DFT results

## Sn2SeS3 in R-3m, #166, under biaxial strain of -1.2% in the (0001) plane
PBEsol results
remark: doubtful
average high-frequency dielectric constant: 8.111
isotropically averaged refractive index n(λ → ∞): 2.848

## Zn3CdS4 in R3m, #160, under 3 GPa
r²SCAN+D3(BJ)-ATM results
average high-frequency dielectric constant: 5.465
isotropically averaged refractive index n(λ → ∞): 2.338
double refraction (ne − no): 0.046